DFT results

With r2SCAN+rVV10, we obtain for orthorhombic InYbCaS4 (Pnma) a density-of-states mass of conduction electrons of 17 m_0, a conduction band effective density of states Nc at room temperature of 1.7e+21 cm^-3, an energy separation to the next conduction band of the same spin of 0.00 eV, a hole effective mass mp* of 1.5 m_0, a m*_DOS,h of 2.0 m_0 and an effective density of states at the valence band edge at room temperature of 6.8e+19 cm^-3.
With r2SCAN+rVV10, we obtain for triclinic C10H16Br3HgN (P-1) an atomic volume of 11.4 Å3/atom.
Calculations on triclinic CoOs(NH3)6(SCN)6 (P-1) with r2SCAN+rVV10 yield an effective density of states at the valence band edge at room temperature of 7.4e+20 cm^-3, a separation of the two highest valence bands in the VBM spin channel of 0.09 eV and an energy separation between the spin-up and spin-down valence-band maxima of 0.18 eV.
With DFT-r2SCAN, we obtain for orthorhombic In9Au4Y11 (Cmmm) an atomic volume of 25.2 Å3/atom.
Calculations on tetragonal Ga5Ir4Co (P4/mmm) with DFT-r2SCAN yield an atomic volume of 13.4 Å3/atom.
Calculations on hexagonal Ir3Rh3V2 (P-6m2) with DFT-r2SCAN yield a V 3d orbital occupancy per atom of 3.8, an occupied V 3d band centre relative to EF of -2.35 eV, a Rh 4d orbital occupancy per atom of 8.2, an occupied Rh 4d band centre relative to EF of -3.35 eV, an Ir 5d orbital occupancy per atom of 7.8 and an occupied Ir 5d band centre relative to EF of -3.71 eV.
Calculations on rhombohedral Ga3Na3GeO8 (R-3m) with DFT-r2SCAN yield an effective mass of electrons in the (001) plane of 0.32 m_0 and an effective mass of electrons along the crystallographic c axis of 0.45 m_0.
With DFT-r2SCAN, we obtain for rhombohedral NiLa2Sr (R3m) a Sr 4d partial density of states at the Fermi level per eV per Sr atom of 0.71, a La 5d partial density of states at the Fermi level per eV per La atom of 1.12, a La 4f partial density of states at the Fermi level per eV per La atom of 0.10 and a Ni 3d partial density of states at the Fermi level per eV per Ni atom of 0.12.
Calculations on tetragonal Pd5VP (P4/mmm) with DFT-r2SCAN yield an imaginary part of the dielectric constant due to interband transitions at 0.5 eV of 41, an imaginary part of the dielectric constant due to interband transitions at 0.75 eV of 30, an imaginary part of the dielectric constant due to interband transitions at 1 eV of 26, an imaginary part of the dielectric constant due to interband transitions at 1.25 eV of 30, an imaginary part of the dielectric constant due to interband transitions at 1.5 eV of 34 and an imaginary part of the dielectric constant due to interband transitions at 2 eV of 32.
Calculations on orthorhombic VCrFrF6 (Imma) with r2SCAN+U yield a main component Vzz of the EFG tensor at Fr of 2.19 ×10²¹ V/m², an electric field gradient asymmetry η at the francium nucleus of 0.49, a main component Vzz of the EFG tensor at Cr of 2.41 ×10²¹ V/m², an electric field gradient asymmetry η at the chromium nucleus of 0.19, a magnitude of CQ(Cr) of 8.74 MHz and a position of the highest-frequency peak in the chromium NQR spectrum of 4.39 MHz.
With DFT-r2SCAN, we obtain for tetragonal Zn4AuBa5 (P4/mmm) a ⟨q_Bader⟩(Ba) of 1.08 e, a ⟨q_Bader⟩(Au) of -1.29 e and a ⟨q_Bader⟩(Zn) of -1.03 e.
Calculations on monoclinic RhMgYSi2 (C2/m) with DFT-r2SCAN yield an Y 4d orbital occupancy per atom of 2.3, an occupied Y 4d band centre relative to EF of -2.72 eV, a Rh 4d orbital occupancy per atom of 8.4, an occupied Rh 4d band centre relative to EF of -3.16 eV, a Si 3p orbital occupancy per atom of 3.2 and an occupied Si 3p band centre relative to EF of -3.30 eV.
With r2SCAN shifted to the HSE06 gap + SOC, we obtain for Bi2Mo3O12 (C2/c) a threshold energy for direct absorption of 1 per micrometer of 3.50 eV, a calculated absorption threshold measured from the band-gap energy of 0.05 eV, a threshold energy for direct absorption of 10 per micrometer of 3.73 eV, a direct optical absorption coefficient α at λ = 589 nm of 0.00 per μm and an ideal PCE at 0.5 μm absorber thickness (direct transitions only) of 1.2 %.
With r2SCAN+rVV10, we obtain for tetragonal Pd3YBa2Sb4 (P-4m2) a Sb 5s orbital occupancy per atom of 1.7, an occupied Sb 5s band centre relative to EF of -9.35 eV, a Sb 5p orbital occupancy per atom of 3.9 and an occupied Sb 5p band centre relative to EF of -2.71 eV.
With r2SCAN+rVV10, we obtain for the 197Au nuclear gamma resonance (NGR) spectrum of cubic AuCaSrAs (F-43m) a ΔEQ(Au) of 0.00 mm/s.
Calculations on hexagonal Cr2AuAgSe4 (P-6m2) with DFT-r2SCAN yield an atomic volume of 22.6 Å3/atom.
Calculations on monoclinic C8H12CdN6O4S2 (P21/c) with r2SCAN+rVV10 yield a N 2p orbital occupancy per atom of 3.8, a VBM-referenced center of mass of the occupied N 2p partial DOS of -4.58 eV, a H 1s orbital occupancy per atom of 0.4, a VBM-referenced center of mass of the occupied H 1s partial DOS of -7.75 eV, a S 3p orbital occupancy per atom of 4.5 and a VBM-referenced center of mass of the occupied S 3p partial DOS of -1.45 eV.
Calculations on tetragonal RhNiV2 (I4/mmm) with DFT-r2SCAN yield a volume-normalised absorption cross-section of a small spherical particle in water over 400–700 nm of 9.1 μm²/μm³ and a volume-normalised absorption cross-section of a small spherical particle in water over 700–1350 nm of 3.1 μm²/μm³.
Calculations on Y2Ni3ZnGa4 (P-4m2) with DFT-r2SCAN yield a volume-normalised absorption cross-section of a small spherical particle in water over 400–700 nm of 24 μm²/μm³ and a volume-normalised absorption cross-section of a small spherical particle in water over 700–1350 nm of 5.5 μm²/μm³.
With r2SCAN+rVV10, we obtain for triclinic C11H16N4O (P-1) a closest H–O contact distance of 0.98 Å, a closest C–H contact distance of 1.08 Å, a closest C–N contact distance of 1.34 Å and a shortest N–N distance of 1.35 Å.
With r2SCAN+rVV10, we obtain for monoclinic Rb3GeSe3 (C2/m) a density-of-states mass of conduction electrons of 1.0 m_0, a conduction band effective density of states Nc at room temperature of 2.7e+19 cm^-3, a splitting between the lowest and second-lowest conduction bands of 1.03 eV, a hole effective mass mp* of 1.4 m_0, a m*_DOS,h of 2.2 m_0 and an effective density of states at the valence band edge at room temperature of 8.2e+19 cm^-3.
With DFT-r2SCAN, we obtain for tetragonal ordered Zr3In0.5Ga0.5 (P4/mmm) an imaginary part of the dielectric constant due to interband transitions at 0.5 eV of 71, an imaginary part of the dielectric constant due to interband transitions at 0.75 eV of 65, an imaginary part of the dielectric constant due to interband transitions at 1 eV of 51, an imaginary part of the dielectric constant due to interband transitions at 1.25 eV of 38, an imaginary part of the dielectric constant due to interband transitions at 1.5 eV of 32 and an imaginary part of the dielectric constant due to interband transitions at 2 eV of 21.
With DFT-r2SCAN, we obtain for hexagonal Hg3Th (P63/mmc) a C11 of 108 GPa, a C12 of 71.3 GPa, a C13 of 61.9 GPa, a C33 of 130 GPa and a C44 of 19.2 GPa.
Calculations on MgSnSe2 (R-3m) with DFT-r2SCAN yield a G-modulus of 31.5 GPa, a modulus of elasticity in tension of 80.2 GPa, a Poisson's ratio of 0.27, a volumetric mass density of 5.16 g/cm³, a B of 59.2 GPa and a universal anisotropy index (5G_V/GR + KV/KR − 6) of 0.33.